OsNdSr2O6 (#12); r²SCAN (remark: 4f moments left out); magnetic moment per atom 0.0 μ_B/atom
ScY3P4 (#160); HSE; theoretical band gap 0.1 eV